formula, system, functional, IAO charge on Ce [e], net charge on the O2 ligand from IAO population analysis [e], net charge on the HO2 ligand from IAO population analysis [e], average intrinsic atomic orbital (IAO) charge per coordinated water molecule [e], IAO charge on the most positive H [e]
aqueous [Ce(HO2)(O2)(H2O)5]⁺ ion, "roughly capped square antiprismatic, singlet, ligand bound by 3 O and 1 OH, protonated at coordinated O; ligand, in any protonation state: peroxide", ωB97M-V/SMD//B3LYP-D4 with no outer waters, 1.24, -0.79, -0.35, 0.18, 0.431